cubic MgZrAgTl (space group F4̄3m, cubic); PBEsol; wavenumber of the lowest-lying optical phonon at the Brillouin zone centre (negative if imaginary): 96.49 1/cm
hexagonal InGaTe₂ (space group P6₃mc, hexagonal); PET-OMAD-S+D3(BJ) (machine-learned potential); wavenumber of the lowest-lying optical phonon at the Brillouin zone centre (negative if imaginary): 22.52 1/cm